Mg2Zr2Zn in I4/mmm was studied in r2SCAN meta-GGA, where its lattice parameter a equals 3.167 angstrom, its cell length c equals 20.52 angstrom, its calculated density equals 4.783 g/cm3, its average nearest-neighbor distance ⟨d_NN⟩ equals 2.975 angstrom and its shortest interatomic distance d_min equals 2.891 angstrom.